Computed values

## cubic Ba4Bi3NiO12 (Im-3m, #229)
r2SCAN+U results
B0: 122 GPa

## Zr4GaN2 (Cmcm)
DFT-r2SCAN results
B0: 176 GPa

## Y2In3Sn3 (Pmmm)
DFT-r2SCAN results
B0: 62 GPa

## SrMnGe (P4/nmm)
r2SCAN+rVV10 results
B0: 49 GPa

## hexagonal CsK2 (P63/mmc, #194)
DFT-r2SCAN results
B0: 3 GPa

## CuAu-ordered GaAlN2 (P-4m2, #115)
DFT-r2SCAN results
B0: 204 GPa

## MoZnSn4 (I4/mcm)
DFT-r2SCAN results
B0: 83 GPa

## hexagonal Y6GaSn2 (P-62m, #189)
DFT-r2SCAN results
B0: 62 GPa

## rhombohedral Nb2V3Ru (R-3m, #166)
DFT-r2SCAN results
B0: 220 GPa

## cubic RhSbTe (P213, #198)
DFT-r2SCAN results
B0: 113 GPa

## monoclinic Sr3Pd4Si2 (C2/m, #12)
DFT-r2SCAN results
B0: 69 GPa

## tetragonal CrMn2GaN (P4/mmm, #123)
DFT-r2SCAN results
B0: 122 GPa

## trigonal SrCa2P2 (P-3m1, #164)
r2SCAN+rVV10 results
B0: 45 GPa

## monoclinic Sc8FeCu2 (C2/m, #12)
DFT-r2SCAN results
B0: 71 GPa

## cubic La8InAl7O24 (Pm-3m, #221)
DFT-r2SCAN results
B0: 204 GPa

## SrAgGaF6 (P-31c)
DFT-r2SCAN results
B0: 48 GPa

## trigonal BaGaSb (P3m1, #156)
r2SCAN+rVV10 results
B0: 40 GPa

## orthorhombic Sr7Ca5 (Cmmm, #65)
DFT-r2SCAN results
B0: 14 GPa

## triclinic Nb2Te4O13 (P-1, #2)
DFT-r2SCAN results
B0: 44 GPa

## MgCdS2 (Cm)
DFT-r2SCAN results
B0: 60 GPa

## hexagonal Rh3ZnB (P63/mmc, #194)
DFT-r2SCAN results
B0: 205 GPa

## orthorhombic ZnNiVO4 (C2221, #20)
r2SCAN+U results
B0: 185 GPa

## hexagonal NdPdAs (P63/mmc, #194)
DFT-r2SCAN results
B0: 105 GPa

## orthorhombic Sc6AuIn5 (Cmmm, #65)
DFT-r2SCAN results
B0: 77 GPa